First-principles data

[HSE06] CsRbH2I4 in I422 (remark: doubtful): hole mass (harmonic mean over directions) = 0.952 m_e
[PBEsol] tetragonal CaC4S4 in I41/amd (remark: doubtful): hole mass (harmonic mean over directions) = 1.480 m_e